Computed values

Ba2CaMoO6 (100) surface (Fm-3m), outermost layer O, subsurface 2 Ba, from the bulk band edges
functional: DFT (r2SCAN)
ionization potential: 4.70 eV